Calculated properties

- Ir<sub>3</sub>PtSi<sub>4</sub> (space group P4/mmm, no. 123): PET-OMAD-S (machine-learned potential) G<sub>VRH</sub> 38.16 GPa, VRH-averaged elastic modulus E 108.7 GPa, elastic modulus C<sub>11</sub> 340.0 GPa, elastic modulus C<sub>12</sub> 176.3 GPa, elastic modulus C<sub>13</sub> 203.1 GPa, elastic modulus C<sub>33</sub> 326.5 GPa
- Pd<sub>7</sub>In (space group Fm-3m, no. 225): PBEsol G<sub>VRH</sub> 54.90 GPa, VRH-averaged elastic modulus E 150.2 GPa, elastic modulus C<sub>11</sub> 230.2 GPa, elastic modulus C<sub>12</sub> 169.1 GPa, elastic modulus C<sub>44</sub> 81.29 GPa, Poisson's ratio (Voigt–Reuss–Hill average) 0.368
- Au<sub>2</sub>AsPSe<sub>8</sub> (space group P1, no. 1): HSE06+D3(BJ) G<sub>VRH</sub> 10.24 GPa, VRH-averaged elastic modulus E 26.22 GPa, highest Gamma-point phonon wavenumber of the calculated cell 486.4 cm^-1, ΔH<sub>mix</sub> relative to AuPSe<sub>4</sub> (P-1) and AuAsSe<sub>4</sub> (P-1) 0.131 meV atom⁻¹, Poisson's ratio (Voigt–Reuss–Hill average) 0.280
- W<sub>4</sub>Ru (space group I4/mmm, no. 139): MACE-MPA-0 (machine-learned potential) G<sub>VRH</sub> 94.50 GPa, VRH-averaged elastic modulus E 256.3 GPa, elastic modulus C<sub>11</sub> 369.2 GPa, elastic modulus C<sub>12</sub> 262.6 GPa, elastic modulus C<sub>13</sub> 249.9 GPa, elastic modulus C<sub>33</sub> 408.8 GPa
- Sc<sub>3</sub>Ag<sub>2</sub>Al (space group P-3m1, no. 164): PET-OMAD-S (machine-learned potential) G<sub>VRH</sub> 35.30 GPa, VRH-averaged elastic modulus E 92.76 GPa, elastic modulus C<sub>11</sub> 144.0 GPa, elastic modulus C<sub>12</sub> 63.27 GPa, elastic modulus C<sub>13</sub> 43.09 GPa, elastic modulus C<sub>33</sub> 160.9 GPa
- CsInRuH<sub>6</sub> (space group P312, no. 149): r2SCAN G<sub>VRH</sub> 9.03 GPa, VRH-averaged elastic modulus E 25.18 GPa, elastic modulus C<sub>11</sub> 92.01 GPa, elastic modulus C<sub>12</sub> 46.99 GPa, elastic modulus C<sub>13</sub> 10.43 GPa
- TaNiCuAl (space group F-43m, no. 216): PET-OMAD-S (machine-learned potential) G<sub>VRH</sub> 47.35 GPa, VRH-averaged elastic modulus E 130.2 GPa, elastic modulus C<sub>11</sub> 208.3 GPa, elastic modulus C<sub>12</sub> 157.3 GPa, elastic modulus C<sub>44</sub> 71.62 GPa, Poisson's ratio (Voigt–Reuss–Hill average) 0.376
- YScInN<sub>3</sub> (space group Imm2, no. 44): PBEsol G<sub>VRH</sub> 105.7 GPa, VRH-averaged elastic modulus E 265.6 GPa, Poisson's ratio (Voigt–Reuss–Hill average) 0.257, polycrystalline P-wave velocity 7.144 km s⁻¹, speed of sound (shear waves, polycrystal) 4.088 km s⁻¹
- Rb<sub>2</sub>NaTa<sub>3</sub>O<sub>9</sub> (space group P-3m1, no. 164): MACE-MPA-0 (machine-learned potential) G<sub>VRH</sub> 113.7 GPa, VRH-averaged elastic modulus E 281.5 GPa, elastic modulus C<sub>11</sub> 326.8 GPa, elastic modulus C<sub>12</sub> 98.42 GPa, elastic modulus C<sub>13</sub> 114.1 GPa, elastic modulus C<sub>33</sub> 307.7 GPa
- HfPbGe<sub>2</sub>O<sub>8</sub> (space group Cmmm, no. 65): PET-OMAD-S (machine-learned potential) G<sub>VRH</sub> 86.65 GPa, VRH-averaged elastic modulus E 227.1 GPa, Poisson's ratio (Voigt–Reuss–Hill average) 0.310, polycrystalline P-wave velocity 6.251 km s⁻¹, speed of sound (shear waves, polycrystal) 3.279 km s⁻¹, Θ<sub>D</sub> (elastic) 486.3 K
- LaYGaAl (space group F-43m, no. 216): PET-OMAD-S (machine-learned potential) G<sub>VRH</sub> 22.31 GPa, VRH-averaged elastic modulus E 59.49 GPa, elastic modulus C<sub>11</sub> 69.19 GPa, elastic modulus C<sub>12</sub> 54.47 GPa, elastic modulus C<sub>44</sub> 44.86 GPa, Poisson's ratio (Voigt–Reuss–Hill average) 0.333
- Ag4Pd2GaAl (space group P-6m2): SevenNet-l3i5 (machine-learned potential) G<sub>VRH</sub> 24.82 GPa, VRH-averaged elastic modulus E 69.02 GPa, elastic modulus C<sub>11</sub> 151.1 GPa, elastic modulus C<sub>12</sub> 115.0 GPa, elastic modulus C<sub>13</sub> 69.23 GPa, elastic modulus C<sub>33</sub> 144.8 GPa
- MgNi<sub>2</sub>Si<sub>2</sub> (space group I4/mmm, no. 139): PET-OMat-S (machine-learned potential) G<sub>VRH</sub> 23.21 GPa, VRH-averaged elastic modulus E 65.48 GPa, elastic modulus C<sub>11</sub> 178.8 GPa, elastic modulus C<sub>12</sub> 65.53 GPa, elastic modulus C<sub>13</sub> 106.8 GPa, elastic modulus C<sub>33</sub> 204.0 GPa
- Ti<sub>3</sub>Pt<sub>2</sub>PdIn<sub>2</sub>Al (space group Amm2, no. 38): SevenNet-l3i5 (machine-learned potential) G<sub>VRH</sub> 22.89 GPa, VRH-averaged elastic modulus E 64.35 GPa, Poisson's ratio (Voigt–Reuss–Hill average) 0.406, polycrystalline P-wave velocity 3.881 km s⁻¹, speed of sound (shear waves, polycrystal) 1.546 km s⁻¹, Θ<sub>D</sub> (elastic) 201.7 K
- MnRh<sub>2</sub>Sn (space group I4/mmm, no. 139): SevenNet-0 (machine-learned potential) G<sub>VRH</sub> 27.56 GPa, VRH-averaged elastic modulus E 78.32 GPa, highest Gamma-point phonon wavenumber of the calculated cell 188.2 cm^-1, Poisson's ratio (Voigt–Reuss–Hill average) 0.421, polycrystalline P-wave velocity 4.477 km s⁻¹, speed of sound (shear waves, polycrystal) 1.652 km s⁻¹
- Zr<sub>3</sub>MoN<sub>4</sub> (space group Pmm2, no. 25): PET-OMat-S (machine-learned potential) G<sub>VRH</sub> 133.8 GPa, VRH-averaged elastic modulus E 341.6 GPa, Poisson's ratio (Voigt–Reuss–Hill average) 0.277, polycrystalline P-wave velocity 7.516 km s⁻¹, speed of sound (shear waves, polycrystal) 4.175 km s⁻¹, Θ<sub>D</sub> (elastic) 613.1 K